Simulation summary

## WCrB (Pnma), neutral chromium antisite on the tungsten site, 24-atom cell
DFT-r2SCAN results
mean outward NN displacement Δr around the defect: -0.039 Å
maximum host-atom displacement: 0.040 Å

## MgCd₄Zn₃S₈ (Pm), neutral vacancy on the cadmium sublattice (site 4 of 4), 32-atom cell
DFT-r2SCAN results
mean outward NN displacement Δr around the defect: -0.104 Å
maximum host-atom displacement: 0.181 Å

## LiZn₂GaSe₄ (I4̄2m), neutral gallium antisite on the zinc site, 40-atom cell
DFT-r2SCAN results
mean outward NN displacement Δr around the defect: 0.083 Å
maximum host-atom displacement: 0.083 Å

## Ti₇WCu₈ (Amm2), neutral vacancy on the titanium sublattice (site 5 of 5), 32-atom cell
DFT-r2SCAN results
mean outward NN displacement Δr around the defect: -0.085 Å
maximum host-atom displacement: 0.247 Å

## Ti₂Pt₂SSe₇ (P3m1), neutral sulfur antisite on the selenium site (site 4 of 7), 36-atom cell
r²SCAN+D3(BJ) results
mean outward NN displacement Δr around the defect: -0.040 Å
maximum host-atom displacement: 0.045 Å

## MnPdNi₂ (P4/mmm), neutral vacancy on the manganese sublattice, 32-atom cell
DFT-PBEsol results
mean outward NN displacement Δr around the defect: -0.034 Å
maximum host-atom displacement: 0.088 Å

## CsAgAu₂Se₂ (C2/m), neutral vacancy on the silver sublattice, 36-atom cell
DFT-r2SCAN results
mean outward NN displacement Δr around the defect: -0.085 Å
maximum host-atom displacement: 0.157 Å

## TaNb₂MoS₈ (Cm), neutral tantalum antisite on the niobium site (site 1 of 2), 24-atom cell
r²SCAN+D3(BJ) results
mean outward NN displacement Δr around the defect: -0.007 Å
maximum host-atom displacement: 0.059 Å

## MgSc₂Ru₄Al (P4/mmm), neutral scandium antisite on the magnesium site, 32-atom cell
DFT-r2SCAN results
mean outward NN displacement Δr around the defect: 0.001 Å
maximum host-atom displacement: 0.034 Å

## MnTe₂S₆ (C2/m), neutral vacancy on the tellurium sublattice, 27-atom cell
r²SCAN+rVV10 results
mean outward NN displacement Δr around the defect: 0.001 Å
maximum host-atom displacement: 0.805 Å

## BiGaSe3 (P-1), neutral Ga vacancy, 30-atom cell
DFT-PBEsol results
mean outward NN displacement Δr around the defect: -0.212 Å
maximum host-atom displacement: 0.985 Å

## Zr₅Si₃N (P3̄1m), neutral vacancy on the zirconium sublattice (17-fold site), 54-atom cell
DFT-r2SCAN results
remark: doubtful: a label or description may not fit the structure that was computed
mean outward NN displacement Δr around the defect: 0.164 Å

## NbMo₆ (R3̄), neutral vacancy on the niobium sublattice, 35-atom cell
DFT-r2SCAN results
mean outward NN displacement Δr around the defect: -0.037 Å
maximum host-atom displacement: 0.108 Å

## Cu₃VSe₂Te₂ (Cmm2), neutral copper antisite on the tellurium site, 32-atom cell
DFT-r2SCAN results
mean outward NN displacement Δr around the defect: 0.004 Å
maximum host-atom displacement: 0.085 Å

## Sc2FeAl4Si2 (I4/mmm), neutral Al vacancy, 36-atom cell
DFT-r2SCAN results
mean outward NN displacement Δr around the defect: -0.032 Å
maximum host-atom displacement: 0.062 Å

## In₃Ga₅Sb₈ (P3m1), neutral vacancy on the indium sublattice (site 3 of 3), 48-atom cell
DFT-r2SCAN results
mean outward NN displacement Δr around the defect: -0.454 Å
maximum host-atom displacement: 0.522 Å